DFT results

Task: estimate the PBEsol result for the (112̄0) surface of Co1 Fe1 Ni3 (R3m) (6.1 Å thick layer).
Answer: surface energy 2.72 J/m²